Formula & Space group & Case & Functional & Remark & Result \\
\hline
the Σ9 (111)/(-1-15)[1-10] asymmetric tilt grain boundary in rock-salt TiN & - & - & r²SCAN & not checked against measurements; a lower structure may exist & ideal work of separation referenced to relaxed pristine surfaces 3.32 J m-2 \\
bixbyite In2O3 & Ia-3 & F on O's site next to Zn on In's site, charge 0, on the In site with 6 O at 2.13 to 2.23 Å & r²SCAN & such values missed their lab check & O 1s binding energy shift from the defect-free crystal in the initial-state approximation, for one atom 2.2 Å from the defect centre (lower value of 2 site types at this distance) -0.16 eV; initial-state chemical shift of the oxygen 1s binding energy, referenced to the perfect lattice, for the atom with the higher value of 2 distinct kinds lying 2.2 Å from the centre of the defect -0.10 eV; O 1s E$_{B}$(defective) − E$_{B}$(pristine) in the initial-state picture for an atom 2.4 Å from the defect centre -0.24 eV; O 1s E$_{B}$(defective) − E$_{B}$(pristine) in the initial-state picture for an atom 2.7 Å from the defect centre -0.28 eV; O 1s E$_{B}$(defective) − E$_{B}$(pristine) in the initial-state picture for an atom 3.1 Å from the defect centre -0.19 eV; O 1s E$_{B}$(defective) − E$_{B}$(pristine) in the initial-state picture for an atom 3.2 Å from the defect centre 0.18 eV \\
bare amorphous InGaZnO$_{4}$ substrate & - & O atom (bonded to H and C, and to Ga of the surface; donating an H bond to O) of intact adsorbed hexafluoroacetylacetone (enol), adsorbate coverage of 0.86 per nm² & HSE06 ΔSCF on r²SCAN+rVV10 geometries & not checked against measurements; one small patch, and a learned potential made the glass; at best metastable, as a reacted form is lower; a bond of the surface opens & core-level O 1s binding-energy shift (relative to O bonded to H and C in gaseous Hhfac) -1.29 eV \\
HfF$_{4}$(100) slab with one more HfF$_{4}$ unit & - & ligand transfer F* + AlCl(CH3)2 → CH3* + AlFCl(CH3), which hands CH3 to the added Hf atom (originally bonded to 6 F), 1.52 nm^2 surface supercell & ωB97M-V//r²SCAN+rVV10 & not checked against measurements & binding energy of the reactant on the surface before reaction (negative if bound) -1.99 eV; E$_{rxn}$, isolated reactants to isolated products 0.34 eV; final-state energy before desorption, relative to the separated reactants -1.12 eV; desorption energy of the product molecule 1.46 eV \\
isolated system of one neutral sodium atom and one neutral antimony atom & - & head-on impact, CM-frame energies, lowest electronic state obtained & scalar-relativistic r²SCAN & not checked against measurements & distance of closest approach at 1 eV 2.129 angstrom; distance of closest approach at 3 eV 1.930 angstrom; distance of closest approach at 10 eV 1.597 angstrom; distance of closest approach at 30 eV 1.281 angstrom; distance of closest approach at 100 eV 0.996 angstrom; distance of closest approach at 300 eV 0.756 angstrom \\
alpha-quartz SiO$_{2}$ & - & (C$_{\mathrm{O}}$–C$_{\mathrm{O}}$) defect complex, charge +1, spin 1/2, about C1 symmetry, nucleus: Si with 2 O at 1.57 Å and 2 C at 1.82 to 1.87 Å, 1.87 Å from the atom with the most spin & DD-PBE0 on HSE06 geometries & this charge is never the stable one & spin density integrated over the atom's Voronoi cell 0.217 electrons \\
H$_{2}$O adsorbed on hydroxylated α-Al$_{2}$O$_{3}$(1$\bar{1}$02), with 4.1 terminal OH and 4.1 bridging OH per nm² & - & not dissociated, surface concentration 0.82E14 cm-2 & r²SCAN+rVV10 & not checked against measurements & adsorption energy, defined as E(adsorbate/surface) − E(surface) − E(free adsorbate) -2.06 eV \\
Mg2Ir5AlB2 & P4/mbm & r2SCAN structure & PBEsol & - & v$_{F}$ (Fermi-surface average) 6.86 ×10⁵ m/s \\